First-principles data

SG4 run on SnSe2 [Pa-3] (remark: doubtful: it includes the strain energy of another functional's geometry) finished: energy relative to the P21/c structure = 102.3 meV/atom
r2SCAN meta-GGA run on Ti2GaC MAX phase, under uniaxial strain of -2.4% in the [0001] direction finished: mean transverse strain = 0.456 %